Calculated properties

Q: What does r2SCAN+rVV10 give for O/Pt(111) with 11.2 O atoms nm⁻² adsorbed on the originally clean surface (0.80 nm² cell) (remark: a rebuilt layer, which a real surface needn't reach; from a provisional projection; r2SCAN+rVV10's magnetism here may be an artefact)?
A: The mean ICOHP in the starting surface of the platinum–platinum back bonds that remain intact, surface Pt subsequently bonded to 2 added O is -1.08 eV and the mean ICOHP per intact Pt–Pt back bond in the modified surface, surface Pt carrying 2 added O is -0.86 eV.